Simulation summary

r2SCAN gives a neutral Ga vacancy defect (Vac_Ga) in yttrium gallium nitride (Y₃GaN) in No. 221 (40-atom cell, from the pure elements) a formation energy E_f of 4.50 eV.
r2SCAN predicts that a neutral Rb vacancy defect (Vac_Rb) (12-fold site) in ordered Rb₁.₅Na₀.₅BeF₄ in No. 164 (28-atom cell, from the pure elements) has a formation energy E_f of 7.39 eV.
MACE-MPA-0+D3(BJ) (machine-learned potential) predicts that a neutral Se vacancy (next to 2 Al and 1 P) in AlPSe3 in C2/m (30-atom cell, from the pure elements) has a formation energy E_f of 1.49 eV.
optB88-vdW gives a neutral Sn vacancy (next to 3 Ge and 1 Sn) in SnSiGe2 in Pm (32-atom cell, from the pure elements) (remark: doubtful: it includes the strain energy of another functional's geometry) a formation energy E_f of 1.30 eV.
r²SCAN+rVV10 predicts that a neutral Se vacancy defect (Vac_Se) in ordered Cd₀.₂₅Zn₀.₇₅S₀.₇₅Se₀.₂₅ in No. 28 (32-atom cell, from the pure elements) has a formation energy E_f of 3.27 eV.
SevenNet-0 (machine-learned potential) predicts that a neutral La vacancy (next to 2 As, 3 S and 1 Se) in La6As2SeS3 in C2/m (36-atom cell, from the pure elements) has a formation energy E_f of 2.68 eV.
MACE-MPA-0 (machine-learned potential) predicts that the neutral As self-interstitial (Asᵢ) in ordered In₀.₅Ga₀.₅As₀.₂₅Sb₀.₇₅ in No. 6 (32-atom cell, from the pure elements) has a formation energy E_f of 1.00 eV.
PET-OMAD-S (machine-learned potential) gives a neutral Ge vacancy defect (Vac_Ge) (site 4 of 7) in SnSi₆Ge₇ in No. 8 (42-atom cell, from the pure elements) a formation energy E_f of 1.61 eV.
HSE06 gives a neutral Sr vacancy defect (Vac_Sr) (next to 4 Au and 8 Ge) in strontium gold germanide (Sr₂AuGe₃) in No. 69 (24-atom cell, from the pure elements) (remark: doubtful: it includes the strain energy of another functional's geometry) a formation energy E_f of 3.27 eV.
PBEsol gives neutral antisite Sr on the La sublattice (Sr_La) (site 3 of 3) in strontium lanthanum titanium oxide (SrLa₃Ti₄O₁₂) in No. 25 (40-atom cell, from the pure elements) a formation energy E_f of -0.01 eV.
r²SCAN+rVV10 gives a neutral Cr vacancy defect (Va_Cr) (site 1 of 3) in V₄Cr₃Ga intermetallic in No. 123 (32-atom cell, from the pure elements) a formation energy E_f of 2.75 eV.
AM05 predicts that a neutral Ba vacancy defect (Vac_Ba) (9-fold site) in Ba₃SeO₆ in No. 148 (30-atom cell, from the pure elements) (remark: doubtful: it includes the strain energy of another functional's geometry) has a formation energy E_f of 7.67 eV.
PET-MAD-S 1.6 (machine-learned potential) gives a neutral Nb interstitial in TaNbP2 in Pc (32-atom cell, from the pure elements) (remark: doubtful: a label or description may not fit the structure that was computed) a formation energy E_f of 6.54 eV.
MACE-MPA-0+D3(BJ) (machine-learned potential) predicts that a neutral Cu interstitial in KAs4O6Br in P6/mmm (36-atom cell, from the pure elements) has a formation energy E_f of 0.50 eV.
HSE06 predicts that a neutral vanadium vacancy defect (Va_V) (site 2 of 2) in vanadium niobium molybdenum telluride (V₂NbMoTe₈) in No. 25 (24-atom cell, from the pure elements) (remark: doubtful: it includes the strain energy of another functional's geometry) has a formation energy E_f of 3.03 eV.
SOGGA gives the neutral O self-interstitial (Oᵢ) in Lu₂O₂Se in No. 194 (30-atom cell, from the pure elements) (remark: doubtful: it includes the strain energy of another functional's geometry) a formation energy E_f of -0.48 eV.
PBEsol predicts that neutral antisite Co on the Fe sublattice (Co_Fe) (site 1 of 3) in Fe₁₄CoPt intermetallic in No. 221 (32-atom cell, from the pure elements) has a formation energy E_f of -0.07 eV.
HSE06 gives neutral antisite Bi on the Y sublattice (Bi_Y) (site 1 of 2) in Y₈Sn₅Bi intermetallic in No. 82 (28-atom cell, from the pure elements) (remark: doubtful: it includes the strain energy of another functional's geometry) a formation energy E_f of 1.74 eV.
PET-MAD-S 1.6 (machine-learned potential) gives a neutral Au vacancy (next to 6 Bi and 2 Rh) in RhAu2Bi4 in C2/m (28-atom cell, from the pure elements) a formation energy E_f of 0.04 eV.
SevenNet-l3i5 (machine-learned potential) predicts that a neutral Nb vacancy in Ba2TlNbO6 in R-3 (40-atom cell, from the pure elements) has a formation energy E_f of 14.41 eV.
r2SCAN gives neutral antisite Se on the Sb sublattice (Se_Sb) (5-fold site) in KSb₂Se₄ in No. 2 (28-atom cell, from the pure elements) (remark: doubtful: it includes the strain energy of another functional's geometry) a formation energy E_f of 1.72 eV.
PET-OMat-S (machine-learned potential) gives a neutral Si vacancy defect (Vac_Si) (site 2 of 3) in manganese iron silicide (Mn₃Fe₈Si₅) in No. 221 (32-atom cell, from the pure elements) a formation energy E_f of 3.96 eV.
r2SCAN gives a neutral Ni vacancy defect (Vac_Ni) (site 2 of 3) in ScNi₇ intermetallic in No. 187 (24-atom cell, Sc-rich) (remark: doubtful: it includes the strain energy of another functional's geometry) a formation energy E_f of 0.84 eV.
PET-OMat-S (machine-learned potential) gives a neutral Mg vacancy defect (Vac_Mg) (next to 1 Ga, 10 Mg and 1 Zn) in Mg₆ZnGa intermetallic in No. 12 (32-atom cell, from the pure elements) a formation energy E_f of 0.60 eV.
mBEEF gives neutral antisite Cr on the Al sublattice (Cr_Al) (14-fold site) in LuCr₄Al₈ intermetallic in No. 139 (26-atom cell, from the pure elements) (remark: doubtful: it includes the strain energy of another functional's geometry) a formation energy E_f of 0.82 eV.
PET-OMAD-S (machine-learned potential) gives a neutral Te vacancy in Sc2TeSe in P-6m2 (36-atom cell, from the pure elements) a formation energy E_f of 3.77 eV.
PBEsol predicts that a neutral Au vacancy defect (Vac_Au) (site 5 of 5) in La₂Au₇Al₃ intermetallic in No. 10 (24-atom cell, from the pure elements) has a formation energy E_f of 1.27 eV.
PBEsol gives a neutral In vacancy defect (Vac_In) (site 2 of 6) in In₆P₂AsSb₃ in No. 25 (24-atom cell, from the pure elements) a formation energy E_f of 2.46 eV.
HSE06 gives neutral antisite Hf on the Ti sublattice (Hf_Ti) in magnesium hafnium titanium oxide (MgHfTi₂O₇) in No. 5 (33-atom cell, from the pure elements) a formation energy E_f of -0.32 eV.
PBEsol gives neutral antisite Ge on the Al sublattice (Ge_Al) in lanthanum silver aluminum germanide (La₃AgAl₃Ge₂) in No. 157 (27-atom cell, from the pure elements) a formation energy E_f of -0.14 eV.
LDA gives a neutral Ta vacancy (site 3 of 3) in Ta5As2P3 in P-6m2 (30-atom cell, from the pure elements) (remark: doubtful: it includes the strain energy of another functional's geometry) a formation energy E_f of 4.61 eV.
PBEsol predicts that a neutral Ta vacancy in ZrTa2 in Fd-3m (24-atom cell, Ta-rich) has a formation energy E_f of 1.47 eV.